[DFT-PBEsol] CoPtAl2 in No. 4: alloy formation enthalpy from the P213 parent compounds PtAl and CoAl = 25.14 meV per atom, VRH Poisson's ratio = 0.316, isotropic aggregate VP = 5.387 km s⁻¹, transverse elastic wave velocity in the polycrystal = 2.796 km s⁻¹, Debye temperature from elastic constants = 394.0 K